Na2MgZnAs2 (P-4m2), -1% biaxial strain in the (001) plane / PET-MAD-S 1.6 (machine-learned potential) / lowest zone-center optical phonon frequency (negative if imaginary): 109.5 1/cm
InTe, two-dimensional structure / r²SCAN / IP: 5.67 eV
CoFe$_{2}$Ni (Pmmm, no. 47), uniaxial strain ∥ [010]: +0.5% / WC / mean density of states in a window of roughly ±0.2 eV centred on E$_{F}$: 0.948 states/eV per atom / Fermi-surface average of v$_{F}$: 3.118 10⁵ m/s / near-E$_{F}$ spin polarization: -59.00 % / maximum local spin moment: 2.684 μ_B
Ba$_{2}$O$_{6}$PbZr (P4/mmm, no. 123), uniaxial strain ∥ [001]: -1% / r²SCAN (remark: doubtful) / hole effective mass (harmonic mean over directions): 0.601 mₑ
FeH$_{6}$Sn$_{2}$ (Fm-3m, no. 225) / MACE-MPA-0 (machine-learned potential) (remark: without LO-TO splitting) / maximum zone-center phonon frequency (no LO-TO splitting): 1537 1/cm
AuIn$_{2}$Ni$_{3}$ (P-3m1, no. 164) / MACE-MPA-0 (machine-learned potential) / modulus of rigidity (Hill average): 36.76 GPa / Young's modulus (Voigt–Reuss–Hill average): 101.1 GPa / elastic tensor component C$_{11}$: 216.5 GPa / elastic tensor component C$_{12}$: 110.6 GPa / elastic tensor component C$_{13}$: 79.92 GPa / elastic tensor component C$_{33}$: 241.8 GPa
NO$_{2}$RuSr (P4/mmm, no. 123) / PET-OMat-S (machine-learned potential) / modulus of rigidity (Hill average): 79.01 GPa / Young's modulus (Voigt–Reuss–Hill average): 204.9 GPa / elastic tensor component C$_{11}$: 221.4 GPa / elastic tensor component C$_{12}$: 134.1 GPa / elastic tensor component C$_{13}$: 92.95 GPa / elastic tensor component C$_{33}$: 481.2 GPa
BiNbO4 (Pnna), +3% shear strain between [100] and [010] / WC / electron effective mass: 0.93 mₑ